amorphous Ga-Zn oxide (Ga:Zn = 5:1), Zn atom (neighbours O at 1.93, 1.94 and 1.97 Å; nearest metal Ga at 2.95 Å; 2.34 Å from the defect) at an O vacancy (charge +1; the missing O was bonded to 2 Ga and 1 Zn; nearest metals Ga at 1.5 Å, Zn at 2.3 Å, Ga at 2.4 Å, Ga at 3.0 Å and Zn at 3.5 Å) by HSE06 on r²SCAN geometries (remark: not checked against measurements; a learned potential made the glass; the isotropic part lacks core polarization; this form is never the stable one in HSE06) -> isotropic ⁶⁷Zn hyperfine coupling constant 30.4 MHz, ⁶⁷Zn hyperfine coupling A$_{xx}$ (smallest-magnitude principal value) 27.1 MHz, ⁶⁷Zn hyperfine principal value (intermediate in magnitude) 28.5 MHz, zinc-67 principal hyperfine parameter A of largest magnitude 35.5 MHz
a-InGaZnO$_{4}$ obtained at a quenching rate of 3 K ps⁻¹, Zn atom (neighbours O at 1.96, 1.96, 2.00, 2.14 and 2.34 Å; nearest metal Ga at 2.80 Å; 3.02 Å from the defect) at interstitial H (charge +1; as a hydroxyl; nearest metals Zn at 2.4 Å, In at 2.7 Å, Zn at 2.9 Å, Ga at 3.0 Å and Zn at 3.0 Å) by HSE06 on r²SCAN geometries (remark: such values missed their lab check; a learned potential made the glass; includes a lasting rearrangement of the glass; the sign means little, as η is near 1) -> C_Q (e²qQ/h) of ⁶⁷Zn -21.3 MHz, η$_{Q}$ 0.91
the reaction Ru(cymene)(chd)* → Ru(cyclo[C(CH(CH3)2)CHCHC(CH2)CHCH])(chd)* + H* on Ru(0001) precovered with 3.8 NH per nm², 1.59 nm² cell, chd: 1,3-cyclohexadiene, cymene: p-cymene by rev-vdW-DF2 (remark: this method missed its lab check on clean surfaces' barriers; it binds differently on the clean surface) -> transition-state energy relative to that on the clean surface, both referenced to the gas phase 0.79 eV
wurtzite aluminum nitride (space group P6$_{3}$mc), vacancy–hydrogen complex (V$_\text{Al}$–H$_\text{i}$), charge 0, spin 1, about Cs symmetry, nucleus: N with 3 Al at 1.87 to 1.89 Å, with the most spin, mean of 2 alike by HSE06 -> local p-channel spin population (PAW-sphere projection) 0.485 electrons